DFT results

* surface reaction CFO_ads → CF_ads + O_ads on single-crystal Ir(111): optB88-vdW//rev-vdW-DF2 (remark: the same calculation in rev-vdW-DF2 missed its lab check) activation barrier from the adsorbed reactant 1.83 eV
* the reaction W(CH3)* → W(CH2)* + H* on W(110): optB88-vdW//rev-vdW-DF2 (remark: the same calculation in rev-vdW-DF2 missed its lab check) activation barrier from the adsorbed reactant 0.49 eV
* conversion of Ti(CH₃CH(CH₂)CH₃)(CH₃)Cl₂* to Ti(CH₃)Cl₂* plus CH₃CH(CH₂)CH₃* on the Al₃Ti(110) slab terminated by aluminum: optB88-vdW//rev-vdW-DF2 (remark: the same calculation in rev-vdW-DF2 missed its lab check) activation barrier from the adsorbed reactant 0.55 eV
* the reaction SiBrI2* → SiBrI* + I* on Si-terminated C49-TiSi2(021) (axes a < c < b): optB88-vdW//rev-vdW-DF2 (remark: the same calculation in rev-vdW-DF2 missed its lab check; the surface itself rearranges; an adsorbate has partly split; further bonds break past the saddle) activation barrier from the adsorbed reactant 0.08 eV
* the reaction Ti(N(CH3)2)(Cp)* → Ti(Cp)* + N(CH3)2* on Al-terminated γ-TiAl(110): optB88-vdW//rev-vdW-DF2 (remark: the same calculation in rev-vdW-DF2 missed its lab check) activation barrier from the adsorbed reactant 0.97 eV
* elementary step CH₃CHCHCH* → CH₃CCHCH* + H* on the Si-terminated (011) surface of PtSi (axes b < a < c): rev-vdW-DF2 (remark: this method missed its lab check; the barrier may be too low, as DFT didn't follow the whole path) activation barrier from the adsorbed reactant 1.31 eV
* BO_ad → B_ad + O_ad on RhSi(011) (MnP-type, Si-terminated, axes b < a < c): r²SCAN+rVV10//rev-vdW-DF2 (remark: the same calculation in rev-vdW-DF2 missed its lab check) activation barrier from the adsorbed reactant 2.79 eV
* bond scission of adsorbed Al(CH₃)I that gives AlI* and CH₃* on the Al-terminated (110) surface of Al₃Ta: r²SCAN+rVV10//rev-vdW-DF2 (remark: the same calculation in rev-vdW-DF2 missed its lab check; the saddle has no imaginary mode on a rigid slab; the surface itself rearranges) activation barrier from the adsorbed reactant 0.90 eV
* the reaction CH3C(C)CH* → CH3C(C)C* + H* on Ru(0001): r²SCAN+rVV10//rev-vdW-DF2 (remark: the same calculation in rev-vdW-DF2 missed its lab check) activation barrier from the adsorbed reactant 0.65 eV
* the reaction RhCl(PF3)2* → Rh(PF3)2* + Cl* on Rh(111) precovered with 6.4 CH3 per nm², 1.57 nm² cell: RPBE//rev-vdW-DF2 (remark: the saddle has no imaginary mode on a rigid slab) activation barrier from the adsorbed reactant 0.24 eV, energy of the transition state relative to the gas-phase reactant -0.26 eV, energy of the transition state less that on the clean surface, both relative to the gas 1.35 eV
* SiH₂(CH₃)₂(ads) → SiH₂CH₃(ads) + CH₃(ads) on Co(0001): rev-vdW-DF2 (remark: this method missed its lab check; the path may rise further; it probably has a faster way to split; only an estimate, as no saddle converged; further bonds break past the saddle) activation barrier from the adsorbed reactant 0.08 eV, energy of the transition state relative to the gas-phase reactant -0.22 eV
* reaction RuCp2* → Ru(cyclo[CCHCHCHCH])(Cp)* + H* on Al-terminated RuAl(100) precovered with 5.0 C2H5 per nm², 1.61 nm² cell: RPBE//rev-vdW-DF2 (remark: the reactant is unbound in this method, so this means little) activation barrier from the adsorbed reactant 3.51 eV